Relaxed structures from a DFT study of these cases:
- an O vacancy with 2 N in place of 2 O beside it near the interface of amorphous La2O3 on amorphous SiO2
- an O vacancy near the interface of amorphous La2O3 on amorphous SiO2

They can include metastable forms and reference structures, such as a clean host or a free molecule. Learned potentials proposed many of the starting structures, and made any amorphous part.

A periodic cell (La36N2O121Si35, charge +3, net moment 1 μB), relaxed in r2SCAN:
194
Lattice="11 0 0 0 11 0 0 0 26.0342" pbc="T T T"
Si 1.417 3.828 0.116
O 4.679 5.761 0.164
O 5.8 8.105 0.285
La 1.343 0.779 0.443
O 0.919 8.083 0.358
O 7.416 10.861 0.612
La 8.693 2.95 0.674
O 9.978 0.443 0.802
La 10.412 6.228 0.769
O 2.743 3.25 0.917
O 0.094 3.409 0.953
O 3.017 10.364 1.084
La 2.837 6.997 1.395
O 6.064 3.226 1.548
O 8.724 5.026 2.11
La 7.221 8.964 2.41
O 5.386 10.535 2.404
O 0.881 5.974 2.632
O 8.633 2.05 2.763
La 6.428 5.255 2.796
O 9.519 8.561 2.835
O 1.29 0.859 2.935
O 4.064 5.683 3.006
La 10.008 0.047 3.253
La 6.404 1.497 3.305
La 2.717 3.776 3.375
O 2.641 8.244 3.415
La 3.143 10.573 3.431
O 6.361 7.498 4.036
La 9.723 3.918 4.067
La 0.212 7.54 4.17
O 4.129 2.116 4.268
O 7.826 10.447 4.373
O 6.95 3.851 4.556
O 1.011 3.563 4.875
O 9.964 1.687 5.042
La 3.97 7.159 5.002
O 0.378 9.913 5.058
O 3.582 4.901 5.648
O 10.034 5.716 5.608
O 5.761 1.153 5.658
O 2.551 10.438 5.849
La 1.038 1.385 5.905
La 7.383 8.654 5.998
O 1.755 7.313 6.15
La 5.317 3.528 6.239
La 8.267 1.169 6.41
La 1.405 5.04 6.762
O 5.224 8.254 6.916
La 1.002 9.192 7.268
O 8.528 3.152 7.635
O 8.994 8.078 7.612
O 7.277 10.42 7.614
O 10.338 0.386 7.678
La 8.798 5.678 7.73
O 1.434 2.737 7.781
La 4.818 10.55 7.787
O 6.203 5.058 8.085
O 5.062 2.068 8.295
O 2.614 10.076 8.535
O 10.872 5.24 8.595
O 2.905 5.326 8.866
La 4.795 6.78 9.028
La 10.459 2.801 9.188
La 9.125 9.989 9.152
La 3.121 2.856 9.41
La 6.927 3.076 9.426
O 5.001 9.403 9.923
O 8.745 1.424 10.106
O 8.54 4.625 10.152
O 0.161 8.886 10.321
La 1.212 5.947 10.458
O 1.132 3.616 10.706
La 2.533 9.79 10.766
O 2.664 1.165 11.009
O 6.147 6.764 11.069
O 3.181 7.274 11.064
O 8.339 9.859 11.421
O 4.146 3.798 11.536
O 6.371 2.246 11.74
La 6.232 8.918 11.747
La 8.091 5.45 12.167
La 8.476 1.171 12.318
Si 5.323 3.208 12.519
La 1.973 2.607 12.63
O 10.62 6.317 12.618
La 10.206 8.787 12.57
O 10.949 1.433 12.809
La 4.216 6.135 12.787
O 1.459 9.484 12.985
O 6.039 4.55 13.084
O 1.914 5.139 13.065
O 8.847 3.404 13.22
O 8.129 7.683 13.321
N 4.471 2.374 13.784
Si 0.568 5.686 13.787
N 3.756 10.693 13.799
O 5.648 7.77 13.908
O 9.704 10.61 14.07
Si 4.845 0.85 14.199
Si 10.754 0.797 14.306
Si 2.194 10.097 14.265
O 6.337 0.393 14.612
O 10.799 4.506 14.606
Si 7.117 7.752 14.597
Si 9.512 3.495 14.686
O 1.255 0.329 14.852
O 0.975 6.856 14.879
O 10.086 2.037 15.175
O 2.546 8.909 15.316
O 3.54 6.338 15.37
O 7.383 9.118 15.444
O 7.456 6.529 15.603
O 8.346 4.055 15.684
Si 2.259 7.367 15.72
Si 6.838 10.518 15.967
O 5.681 4.735 16.121
Si 7.28 5.101 16.333
Si 4.267 5.388 16.552
O 7.94 0.35 16.776
O 5.476 10.388 16.835
O 3.147 4.272 16.9
O 2.132 7.34 17.329
O 0.987 2.914 17.738
O 4.517 6.387 17.799
O 7.621 5.155 17.925
Si 8.354 1.154 18.124
O 9.956 1.347 18.186
O 7.61 2.588 18.174
Si 2.414 3.546 18.152
Si 3.395 7.428 18.368
O 3.987 8.912 18.415
Si 5.22 9.931 18.385
O 3.425 2.38 18.622
Si 10.797 2.593 18.798
O 9.779 3.855 18.94
Si 8.157 3.953 18.877
O 6.598 9.234 18.923
O 4.841 0.24 19.25
O 2.028 4.591 19.333
O 7.895 0.392 19.465
Si 3.767 1.313 19.787
O 2.954 6.971 19.829
Si 7.615 9.908 20.006
O 2.435 0.535 20.271
O 0.429 2.235 20.256
O 9.055 9.203 20.266
O 7.587 4.069 20.386
Si 2.553 5.561 20.508
O 4.395 2.165 21.02
Si 1.115 1.018 21.093
O 3.855 4.827 21.114
O 0.381 8.253 21.227
O 0.022 10.843 21.173
Si 10.276 9.427 21.336
O 6.739 9.977 21.361
O 1.495 5.941 21.685
Si 4.394 3.53 21.882
Si 7.441 3.833 21.968
Si 1.359 7.469 22.252
O 2.9 8.042 22.296
O 5.876 3.85 22.405
O 8.027 2.391 22.476
O 1.649 1.505 22.551
O 8.132 5.051 22.763
O 9.585 9.393 22.794
Si 6.316 10 22.887
O 3.502 3.313 23.232
O 4.775 9.616 23.227
O 6.43 0.484 23.52
Si 3.89 8.277 23.527
O 7.202 8.95 23.738
Si 7.556 1.627 23.834
Si 2.477 2.141 23.784
O 0.838 7.69 23.771
O 4.919 7.094 23.906
Si 8.788 8.676 23.971
O 9.062 7.103 24.111
Si 8.345 5.645 24.243
O 8.805 0.871 24.573
O 3.401 1.272 24.799
O 1.385 2.894 24.757
O 0.976 10.246 24.784
O 6.936 2.645 24.904
O 3.045 8.561 24.903
O 6.936 5.905 25.044
Si 1.338 8.725 24.975
O 9.272 4.78 25.201
Si 5.609 6.798 25.372
O 9.166 9.311 25.412
La 4.863 3.492 25.666
O 1.522 5.402 25.924
Si 8.837 10.843 25.876
La 4.893 10.433 26.026

A periodic cell (La36N2O121Si35, charge +2), relaxed in r2SCAN:
194
Lattice="11 0 0 0 11 0 0 0 26.0342" pbc="T T T"
La 4.899 10.475 0.001
Si 1.407 3.826 0.089
O 4.601 5.795 0.116
O 0.937 8.131 0.302
O 5.749 8.128 0.283
La 1.319 0.779 0.473
O 7.393 10.841 0.551
La 8.689 2.947 0.74
O 9.947 0.435 0.844
La 10.428 6.282 0.772
O 2.752 3.25 0.862
O 0.113 3.362 0.952
O 3.026 10.376 1.123
La 2.834 7.126 1.41
O 6.075 3.295 1.564
O 8.784 5.033 2.132
La 7.234 9.055 2.449
O 5.397 10.63 2.44
O 0.92 6.147 2.574
La 6.473 5.351 2.749
O 9.537 8.6 2.817
O 8.596 2.07 2.85
O 1.253 0.817 2.975
O 4.123 5.803 2.981
La 9.993 0.059 3.334
La 2.788 3.876 3.288
La 6.349 1.585 3.468
O 2.69 8.353 3.471
La 3.195 10.671 3.454
O 6.423 7.533 4.019
O 3.954 2.123 4.094
La 9.706 3.971 4.111
La 0.226 7.645 4.205
O 7.815 10.431 4.395
O 6.949 4.023 4.547
O 1.039 3.726 4.785
La 4.065 7.199 4.987
O 10.088 1.765 5.092
O 0.24 9.889 5.219
O 10.06 5.82 5.62
La 1.263 1.566 5.69
O 3.628 4.983 5.685
O 6.146 1.366 5.886
La 7.495 8.599 6.026
O 1.816 7.465 6.191
La 5.407 3.6 6.268
O 2.94 10.781 6.266
La 8.426 1.127 6.51
La 1.407 5.158 6.727
O 5.374 8.233 6.832
La 1.282 9.458 7.148
La 5.02 10.845 7.5
O 1.433 2.814 7.64
O 8.554 3.145 7.747
O 7.362 10.379 7.667
La 8.836 5.684 7.785
O 8.923 8.017 7.823
O 10.463 0.367 7.975
O 6.206 5.088 8.105
O 5.081 2.131 8.369
O 10.92 5.228 8.58
O 2.895 5.433 8.883
La 4.747 6.855 8.946
O 3.474 9.19 8.889
La 10.51 2.691 9.2
La 3.079 2.947 9.296
La 9.171 9.902 9.255
La 6.928 3.211 9.504
O 4.653 9.441 9.76
O 8.598 4.817 10.146
O 8.646 1.573 10.283
La 1.137 5.973 10.461
O 0.141 8.914 10.477
O 2.423 1.144 10.688
O 1.143 3.67 10.681
La 2.369 9.854 11.021
O 6.037 6.781 11.126
O 4.266 3.622 11.345
O 3.151 7.244 11.263
O 8.183 9.855 11.498
La 6.127 8.903 11.897
O 5.684 1.064 12.079
O 6.684 3.447 12.107
La 8.194 5.39 12.183
Si 5.239 2.737 12.326
La 8.339 1.225 12.448
La 1.991 2.521 12.574
La 4.183 5.98 12.696
O 10.603 6.274 12.68
La 10.119 8.787 12.699
O 10.998 1.302 12.772
O 1.907 5.065 13.059
O 1.352 9.328 13.097
O 9.099 3.435 13.232
O 8.053 7.67 13.317
N 3.664 10.585 13.355
Si 4.83 0.758 13.593
N 4.354 2.389 13.719
Si 0.608 5.671 13.824
O 5.622 7.575 13.923
O 9.68 10.623 14.137
Si 2.304 10.045 14.203
Si 10.828 0.74 14.301
O 6.182 0.254 14.473
Si 7.08 7.688 14.627
Si 9.651 3.491 14.739
O 1.322 0.254 14.833
O 10.881 4.562 14.77
O 1.049 6.883 14.84
O 10.234 2.027 15.171
O 3.568 6.26 15.331
O 2.689 8.889 15.302
O 7.269 9.075 15.445
O 7.538 6.468 15.592
O 8.388 3.987 15.674
Si 2.343 7.363 15.68
Si 6.686 10.524 15.859
O 5.73 4.71 16.052
Si 7.329 5.043 16.329
Si 4.303 5.337 16.519
O 7.818 0.397 16.631
O 3.202 4.229 16.93
O 5.425 10.346 16.852
O 2.185 7.294 17.29
O 1.005 2.865 17.7
O 4.573 6.359 17.75
O 7.638 5.116 17.922
Si 8.309 1.126 17.995
O 9.918 1.325 18.047
Si 2.426 3.492 18.148
O 7.58 2.564 18.166
Si 3.432 7.372 18.341
Si 5.216 9.886 18.391
O 3.989 8.863 18.452
O 3.423 2.329 18.649
Si 10.787 2.522 18.722
O 9.785 3.794 18.904
Si 8.165 3.905 18.875
O 6.58 9.168 18.949
O 4.853 0.186 19.281
O 7.913 0.327 19.333
O 2.006 4.524 19.336
Si 3.775 1.257 19.802
O 2.984 6.888 19.792
Si 7.633 9.883 19.965
O 0.401 2.137 20.182
O 9.069 9.171 20.231
O 2.44 0.478 20.283
O 7.623 4.052 20.393
Si 2.558 5.501 20.492
O 4.403 2.102 21.041
Si 1.11 0.977 21.075
O 3.854 4.758 21.098
O 0.387 8.21 21.179
O 0.028 10.796 21.186
Si 10.279 9.38 21.312
O 6.823 10.048 21.354
O 1.523 5.921 21.678
Si 4.399 3.476 21.886
Si 7.452 3.825 21.977
Si 1.383 7.461 22.214
O 2.915 8.053 22.243
O 5.882 3.819 22.393
O 1.637 1.517 22.519
O 8.053 2.397 22.495
O 8.107 5.053 22.79
O 9.589 9.329 22.766
Si 6.346 10.032 22.863
O 4.795 9.648 23.138
O 3.513 3.278 23.241
O 6.448 0.502 23.534
Si 3.902 8.325 23.472
O 0.858 7.723 23.726
O 7.204 8.965 23.726
Si 2.462 2.118 23.779
Si 7.58 1.639 23.857
O 4.919 7.141 23.877
Si 8.784 8.666 23.968
O 9.037 7.092 24.144
Si 8.311 5.638 24.279
O 8.835 0.879 24.578
O 1.366 2.884 24.734
O 3.372 1.235 24.793
O 3.053 8.647 24.837
O 0.958 10.295 24.756
O 6.955 2.652 24.927
Si 1.345 8.776 24.92
O 6.89 5.913 25.06
O 9.23 4.778 25.244
Si 5.563 6.827 25.359
O 9.19 9.318 25.392
La 4.879 3.523 25.682
O 1.488 5.404 25.915
Si 8.84 10.841 25.874

A periodic cell (La36N2O121Si35, charge +1, net moment 1 μB), relaxed in r2SCAN:
194
Lattice="11 0 0 0 11 0 0 0 26.0342" pbc="T T T"
La 4.868 10.474 0.026
Si 1.355 3.854 0.116
O 4.561 5.799 0.054
O 5.726 8.126 0.267
O 0.937 8.183 0.321
La 1.301 0.809 0.505
O 7.375 10.848 0.555
La 8.689 3.002 0.725
O 9.937 0.428 0.824
O 0.108 3.237 0.949
O 2.724 3.314 0.878
La 10.294 6.462 0.867
O 3.006 10.438 1.132
La 2.774 7.045 1.425
O 6.083 3.303 1.53
O 8.756 5.018 2.138
La 7.188 8.999 2.424
O 5.373 10.575 2.407
O 0.815 6.125 2.624
O 9.497 8.383 2.62
La 6.441 5.359 2.749
O 8.591 2.068 2.807
O 1.202 0.71 3.043
O 4.057 5.752 2.962
La 9.917 0.073 3.284
La 6.334 1.559 3.396
La 2.725 3.793 3.368
O 2.644 8.322 3.454
La 3.201 10.644 3.496
O 3.983 2.047 3.997
O 6.338 7.525 4.02
La 9.632 3.92 4.156
La 0.132 7.581 4.226
O 7.795 10.344 4.304
O 6.955 4.127 4.531
O 0.965 3.603 4.855
O 10.007 1.675 5.048
La 3.983 7.128 4.982
O 10.922 9.841 5.326
O 3.556 4.867 5.607
O 10.006 5.81 5.606
O 6.315 1.515 5.709
La 1.137 1.385 5.847
O 1.759 7.288 6.029
La 7.401 8.576 6.025
La 5.404 3.561 6.241
O 2.836 10.648 6.245
La 8.379 1.056 6.507
La 1.369 5.062 6.719
O 5.3 8.193 6.887
La 1.323 9.17 7.296
O 10.625 0.005 7.548
O 8.65 3.113 7.627
O 7.279 10.311 7.647
O 1.393 2.761 7.752
La 8.733 5.599 7.782
O 8.756 7.909 7.833
La 4.852 10.52 7.841
O 6.23 4.937 8.116
O 5.046 2.003 8.279
O 10.89 5.284 8.612
O 3.052 8.997 8.7
O 2.911 5.465 8.811
La 4.721 6.949 9.068
La 9.176 9.775 9.186
La 10.538 2.928 9.302
La 3.186 3.015 9.297
La 6.958 2.95 9.372
O 8.893 1.311 10
O 8.601 4.496 10.154
O 5.143 9.688 10.165
O 0.154 8.707 10.333
La 1.243 6.102 10.417
O 2.636 1.159 10.68
O 1.257 3.732 10.688
La 2.728 9.781 10.867
O 6.211 6.821 11.1
O 3.29 7.273 11.151
O 4.304 3.771 11.441
O 8.435 9.811 11.45
O 6.545 2.259 11.7
La 6.3 8.944 11.897
La 8.124 5.423 12.132
La 8.612 1.141 12.241
La 2.169 2.537 12.507
Si 5.443 3.169 12.489
O 10.723 6.242 12.593
La 10.276 8.715 12.605
O 0.084 1.455 12.758
La 4.308 6.07 12.809
O 1.5 9.364 12.962
O 6.141 4.531 13.056
O 2.015 5.04 13.139
O 8.925 3.382 13.215
O 8.227 7.624 13.381
N 3.792 10.562 13.537
N 4.555 2.305 13.644
Si 0.651 5.62 13.786
Si 4.823 0.744 13.96
O 5.742 7.645 14.002
O 9.807 10.63 14.003
Si 10.888 0.793 14.245
Si 2.322 10.036 14.174
O 6.315 0.274 14.486
Si 9.582 3.463 14.68
O 10.825 4.52 14.655
Si 7.216 7.691 14.654
O 1.37 0.279 14.777
O 1.031 6.827 14.857
O 10.208 2.016 15.14
O 2.59 8.886 15.311
O 3.59 6.316 15.377
O 7.447 9.093 15.466
O 8.399 3.978 15.704
O 7.603 6.497 15.675
Si 2.305 7.353 15.698
Si 6.832 10.51 15.876
O 5.748 4.741 16.124
Si 7.357 5.055 16.344
Si 4.33 5.386 16.553
O 7.92 0.411 16.657
O 5.519 10.359 16.817
O 3.22 4.269 16.932
O 2.167 7.308 17.315
O 1.02 2.922 17.71
O 4.572 6.395 17.799
O 7.67 5.131 17.943
Si 8.368 1.153 18.025
O 9.973 1.349 18.098
O 7.625 2.58 18.182
Si 2.44 3.55 18.154
Si 3.426 7.419 18.348
O 3.993 8.914 18.398
Si 5.239 9.919 18.357
O 3.424 2.372 18.65
Si 10.824 2.567 18.752
O 9.812 3.824 18.947
Si 8.192 3.929 18.893
O 6.584 9.198 18.951
O 4.864 0.234 19.222
O 7.934 0.351 19.348
O 2.027 4.593 19.332
Si 3.794 1.294 19.79
O 2.992 6.96 19.814
Si 7.631 9.912 19.975
O 0.459 2.185 20.202
O 9.061 9.193 20.243
O 2.474 0.502 20.292
O 7.633 4.069 20.403
Si 2.575 5.56 20.501
O 4.433 2.141 21.021
Si 1.14 1 21.085
O 3.87 4.8 21.091
O 0.363 8.23 21.194
O 0.048 10.823 21.156
Si 10.277 9.419 21.316
O 6.802 10.096 21.347
O 1.533 5.959 21.687
Si 4.41 3.511 21.878
Si 7.461 3.835 21.984
Si 1.369 7.496 22.232
O 2.891 8.108 22.241
O 5.889 3.852 22.389
O 1.647 1.525 22.536
O 8.048 2.394 22.48
O 8.137 5.042 22.803
O 9.582 9.409 22.767
Si 6.32 10.079 22.858
O 4.771 9.69 23.115
O 3.51 3.306 23.216
O 6.412 0.547 23.527
Si 3.887 8.368 23.466
O 0.851 7.759 23.742
O 7.188 9.014 23.707
Si 2.456 2.164 23.792
O 4.907 7.18 23.844
Si 7.566 1.66 23.854
Si 8.767 8.707 23.944
O 9.017 7.133 24.06
Si 8.315 5.678 24.275
O 8.807 0.874 24.564
O 1.367 2.958 24.721
O 3.367 1.295 24.812
O 3.05 8.682 24.837
O 0.959 10.335 24.755
O 6.963 2.699 24.905
Si 1.343 8.817 24.938
O 6.882 5.956 25.029
O 9.236 4.873 25.282
Si 5.536 6.839 25.329
O 9.166 9.322 25.384
La 4.849 3.513 25.702
Si 8.815 10.848 25.87
O 1.359 5.438 25.995

A periodic cell (La36N2O121Si35, charge +1, net moment 1 μB), relaxed in r2SCAN:
194
Lattice="11 0 0 0 11 0 0 0 26.0342" pbc="T T T"
La 4.86 10.491 0.023
Si 1.373 3.841 0.057
O 4.58 5.805 0.079
O 0.931 8.141 0.289
O 5.713 8.145 0.27
La 1.282 0.813 0.482
O 7.366 10.828 0.549
La 8.664 2.962 0.773
La 10.362 6.344 0.814
O 9.923 0.414 0.867
O 0.091 3.291 0.887
O 2.72 3.298 0.853
O 2.982 10.414 1.126
La 2.8 7.094 1.417
O 6.065 3.295 1.552
O 8.757 5.006 2.181
O 5.353 10.634 2.445
La 7.174 9.045 2.467
O 0.885 6.128 2.571
O 9.469 8.502 2.715
La 6.415 5.346 2.776
O 8.541 2.055 2.879
O 1.207 0.84 2.984
O 4.059 5.753 2.979
La 9.964 0.033 3.34
La 2.666 3.854 3.326
La 6.274 1.593 3.473
O 2.682 8.33 3.454
La 3.128 10.664 3.483
O 6.341 7.512 4.032
O 3.919 2.139 4.067
La 9.567 3.929 4.214
La 0.11 7.582 4.211
O 7.781 10.376 4.412
O 6.875 4.031 4.567
O 0.919 3.684 4.863
La 3.958 7.149 5.006
O 10.032 1.686 5.12
O 0.161 9.815 5.123
O 3.477 4.924 5.652
O 9.932 5.8 5.666
La 1.185 1.538 5.801
O 6.115 1.405 5.881
O 1.704 7.375 6.115
La 7.378 8.548 6.056
O 2.872 10.756 6.165
La 5.274 3.57 6.285
La 8.317 1.059 6.475
La 1.284 5.133 6.769
O 5.261 8.23 6.869
La 1.221 9.391 7.117
La 4.846 10.709 7.627
O 8.582 3.089 7.712
O 7.267 10.353 7.674
O 1.465 2.782 7.775
La 8.652 5.615 7.878
O 8.751 7.949 7.858
O 10.521 0.286 7.972
O 6.086 4.981 8.112
O 4.886 2.059 8.393
O 3.068 9.204 8.64
O 10.771 5.163 8.659
O 2.755 5.473 8.866
La 4.623 7.033 9.091
La 10.447 2.625 9.194
La 9.063 9.878 9.231
La 3.121 3.174 9.416
La 6.887 2.99 9.451
O 4.874 9.506 9.99
O 8.647 1.428 10.201
O 8.292 4.731 10.235
La 0.997 6.061 10.44
O 0.079 8.647 10.385
O 1.095 3.6 10.729
La 2.321 9.552 10.847
O 3 7.327 11.02
O 3 1.116 11.241
O 5.9 6.917 11.274
O 4.02 4.019 11.537
O 8.184 9.864 11.468
O 6.271 2.426 11.733
La 6.095 9.098 12.151
La 7.844 5.418 12.274
La 8.273 1.125 12.493
Si 5.106 3.243 12.547
Si 3.772 0.83 12.639
O 0.067 1.331 12.647
La 10.008 8.738 12.631
La 1.722 3.006 12.784
La 4.162 6.243 12.798
O 10.387 6.316 12.778
O 1.786 5.382 13.007
O 1.292 9.09 13.025
N 3.66 10.253 13.103
O 8.879 3.38 13.251
O 5.812 4.53 13.259
O 7.975 7.717 13.339
N 4.135 2.187 13.471
Si 0.461 5.785 13.858
Si 2.286 9.849 14.048
O 9.791 10.579 14.043
Si 10.922 0.698 14.147
O 5.62 7.695 14.171
O 6.793 10.895 14.153
O 1.428 0.173 14.622
O 10.919 4.412 14.572
Si 9.611 3.406 14.681
Si 7.132 7.673 14.744
O 10.328 1.974 15.043
O 0.907 6.816 15.044
O 2.678 8.774 15.212
O 3.517 6.203 15.362
O 7.629 6.311 15.487
Si 2.296 7.299 15.737
O 7.512 8.905 15.717
Si 6.963 10.455 15.695
O 8.486 3.887 15.764
O 5.773 4.649 16.15
Si 7.383 4.962 16.335
Si 4.35 5.32 16.528
O 7.989 0.398 16.581
O 5.613 10.409 16.656
O 3.242 4.213 16.918
O 2.218 7.321 17.346
O 1.026 2.939 17.696
O 4.625 6.373 17.725
O 7.712 5.11 17.924
Si 8.393 1.125 17.958
O 10.002 1.344 18.048
O 7.651 2.56 18.153
Si 2.448 3.548 18.156
Si 5.323 9.959 18.181
Si 3.531 7.43 18.318
O 4.093 8.92 18.267
O 3.411 2.381 18.69
Si 10.844 2.542 18.738
Si 8.213 3.897 18.885
O 6.634 9.226 18.851
O 9.832 3.793 18.971
O 4.901 0.243 19.091
O 7.987 0.351 19.315
O 2.053 4.649 19.286
Si 3.84 1.251 19.752
O 3.156 6.963 19.803
Si 7.647 9.909 19.918
O 0.516 2.141 20.167
O 9.07 9.178 20.227
O 2.53 0.443 20.27
O 7.644 4.048 20.393
Si 2.66 5.57 20.463
Si 1.19 0.95 21.049
O 4.495 2.069 21.004
O 3.909 4.729 21.042
O 0.081 10.789 21.127
O 0.383 8.204 21.159
Si 10.293 9.394 21.287
O 6.796 10.065 21.29
O 1.625 5.978 21.652
Si 4.447 3.449 21.845
Si 7.484 3.834 21.979
Si 1.41 7.505 22.198
O 2.914 8.158 22.221
O 5.913 3.81 22.384
O 1.688 1.47 22.508
O 8.106 2.422 22.513
O 8.124 5.071 22.788
O 9.624 9.375 22.753
Si 6.36 10.062 22.817
O 4.81 9.698 23.129
O 3.539 3.258 23.185
O 6.485 0.528 23.484
Si 3.901 8.391 23.459
O 0.88 7.749 23.709
O 7.222 8.98 23.656
Si 2.487 2.12 23.761
Si 7.598 1.661 23.862
O 4.893 7.182 23.853
Si 8.797 8.691 23.934
O 9.052 7.116 24.102
Si 8.308 5.674 24.274
O 8.836 0.897 24.605
O 1.39 2.917 24.685
O 3.39 1.264 24.803
O 3.052 8.704 24.826
O 0.938 10.319 24.757
O 6.949 2.665 24.924
Si 1.342 8.803 24.917
O 6.878 5.972 25.023
O 9.194 4.825 25.279
Si 5.535 6.852 25.335
O 9.173 9.328 25.37
La 4.856 3.521 25.691
O 1.401 5.422 25.909
Si 8.818 10.838 25.886

A periodic cell (La36N2O121Si35), relaxed in r2SCAN:
194
Lattice="11 0 0 0 11 0 0 0 26.0342" pbc="T T T"
O 4.545 5.78 0.015
Si 1.328 3.871 0.073
La 4.835 10.454 0.066
O 5.705 8.108 0.257
O 0.946 8.171 0.301
La 1.254 0.836 0.481
O 7.344 10.82 0.558
La 8.662 2.984 0.75
O 9.912 0.391 0.85
O 0.077 3.244 0.892
O 2.692 3.344 0.852
La 10.28 6.462 0.877
O 2.955 10.457 1.13
La 2.764 6.99 1.418
O 6.07 3.268 1.54
O 8.729 5.001 2.151
La 7.165 8.96 2.436
O 5.327 10.526 2.428
O 0.827 6.115 2.581
O 9.466 8.346 2.596
O 8.571 2.048 2.816
La 6.426 5.303 2.799
O 1.182 0.853 2.949
O 4.052 5.691 2.957
La 9.941 0.029 3.337
La 6.309 1.497 3.437
La 2.696 3.729 3.356
O 2.693 8.279 3.429
La 3.079 10.647 3.493
O 3.964 1.989 3.91
O 6.343 7.469 4.035
La 9.609 3.894 4.162
La 0.141 7.586 4.225
O 7.778 10.296 4.32
O 6.971 4.051 4.577
O 0.938 3.57 4.854
La 3.971 7.104 4.977
O 0.213 9.831 5.04
O 9.907 1.665 5.121
O 3.562 4.83 5.624
O 9.994 5.744 5.643
O 6.176 1.437 5.756
La 1.042 1.396 5.884
La 7.396 8.59 6.036
O 1.746 7.308 6.056
La 5.422 3.573 6.311
O 2.823 10.759 6.326
La 8.273 1.118 6.613
La 1.346 5.059 6.72
O 5.263 8.247 6.853
La 1.205 9.262 7.202
O 1.325 2.771 7.72
O 7.253 10.294 7.664
O 8.452 3.147 7.78
La 8.76 5.655 7.804
O 8.92 7.999 7.752
La 4.818 10.531 7.79
O 10.43 0.303 7.907
O 6.205 5.052 8.136
O 5.116 2.09 8.36
O 10.866 5.212 8.593
O 2.928 8.95 8.619
O 2.875 5.399 8.831
La 4.648 7.013 9.047
La 3.086 2.922 9.249
La 9.167 9.836 9.224
La 10.434 2.778 9.281
La 6.835 3.214 9.571
O 5.12 9.461 10.037
O 8.582 4.721 10.182
O 8.592 1.6 10.305
La 1.204 5.995 10.407
O 0.118 8.758 10.384
O 2.537 1.087 10.615
O 1.164 3.647 10.665
La 2.633 9.734 10.793
O 6.131 6.781 11.162
O 3.258 7.188 11.157
O 4.265 3.54 11.342
O 8.396 9.875 11.526
La 6.215 8.981 11.894
O 5.932 1.403 12.212
La 8.209 5.474 12.197
La 8.49 1.098 12.464
La 2.064 2.466 12.493
Si 5.223 2.937 12.529
O 6.321 4.114 12.642
O 10.721 6.254 12.607
La 10.307 8.752 12.625
O 0.017 1.3 12.708
La 4.38 5.967 12.682
O 1.559 9.361 12.929
O 2.022 5.027 13.044
O 9.026 3.393 13.224
N 3.935 10.55 13.285
O 8.243 7.681 13.384
Si 4.959 0.831 13.612
N 4.287 2.372 13.814
Si 0.708 5.641 13.755
O 5.767 7.502 13.97
Si 2.499 10.062 14.042
Si 10.967 0.732 14.245
O 9.885 10.554 14.173
O 6.318 0.335 14.496
Si 7.219 7.689 14.642
O 1.525 0.312 14.656
Si 9.688 3.472 14.685
O 10.912 4.551 14.675
O 1.128 6.871 14.779
O 10.338 2.021 15.108
O 2.782 8.9 15.184
O 3.648 6.274 15.307
O 7.338 9.097 15.456
Si 2.423 7.387 15.597
O 8.487 3.98 15.706
O 7.68 6.495 15.651
Si 6.773 10.546 15.858
O 5.819 4.745 16.07
Si 7.427 5.058 16.33
Si 4.385 5.377 16.5
O 7.91 0.396 16.65
O 5.494 10.394 16.84
O 3.283 4.271 16.932
O 2.247 7.363 17.213
O 1.056 2.911 17.675
O 4.625 6.411 17.731
O 7.706 5.129 17.935
Si 8.384 1.146 17.997
O 9.992 1.35 18.045
Si 2.482 3.53 18.124
O 7.649 2.579 18.163
Si 3.469 7.421 18.29
O 4.029 8.91 18.428
Si 5.261 9.929 18.37
O 3.451 2.342 18.622
Si 10.854 2.555 18.708
O 9.848 3.817 18.91
Si 8.226 3.919 18.879
O 6.618 9.212 18.944
O 4.896 0.226 19.267
O 7.98 0.363 19.343
O 2.053 4.549 19.319
O 2.989 6.932 19.734
Si 3.808 1.288 19.787
Si 7.659 9.927 19.968
O 0.47 2.164 20.164
O 9.082 9.194 20.237
O 2.486 0.492 20.278
O 7.683 4.051 20.395
Si 2.59 5.551 20.463
O 4.423 2.157 21.011
Si 1.154 0.997 21.067
O 3.893 4.822 21.075
O 0.374 8.229 21.179
O 0.062 10.821 21.161
Si 10.29 9.417 21.318
O 6.836 10.118 21.341
O 1.544 5.958 21.643
Si 4.42 3.527 21.865
Si 7.486 3.822 21.977
Si 1.382 7.488 22.21
O 2.904 8.097 22.207
O 5.909 3.852 22.355
O 1.664 1.541 22.508
O 8.061 2.382 22.487
O 8.156 5.032 22.795
O 9.591 9.401 22.765
Si 6.327 10.084 22.844
O 4.776 9.689 23.064
O 3.52 3.325 23.202
Si 3.891 8.377 23.438
O 6.41 0.547 23.521
O 0.869 7.748 23.719
O 7.188 9.009 23.688
Si 2.465 2.179 23.773
O 4.902 7.186 23.824
Si 7.564 1.655 23.863
Si 8.765 8.7 23.938
O 9.018 7.126 24.042
Si 8.313 5.673 24.271
O 8.793 0.864 24.588
O 1.36 2.968 24.682
O 0.938 10.325 24.73
O 3.369 1.311 24.797
O 3.053 8.706 24.804
O 6.953 2.702 24.899
Si 1.343 8.814 24.922
O 6.871 5.959 24.998
O 9.215 4.871 25.291
Si 5.522 6.829 25.31
O 9.148 9.307 25.383
La 4.836 3.488 25.724
O 1.326 5.449 25.935
Si 8.791 10.826 25.89
